DFT results

According to RPA@PBEsol, LaZrCo2 in P4/mmm, tetragonal (remark: doubtful: it includes the strain energy of another functional's geometry) has a ΔEf of 0.00 eV/atom.

According to r²SCAN+SOC, Sr2CaAl in P4/mmm, tetragonal has a ΔEf of -0.07 eV/atom.

At the rMS-RPBEl level, Zr2Bi in I4/mmm, tetragonal shows a ΔEf of -0.42 eV/atom.

According to PET-OMat-S (machine-learned potential), AgCuHgGeTe4 in I-4, tetragonal has a ΔEf of -0.12 eV/atom.